PdCu$_{5}$ (No. 12)
functional: DFT (r2SCAN)
interband contribution to ε$_{2}$ at 3 eV: 8.8
interband contribution to ε$_{2}$ at 5 eV: 5.4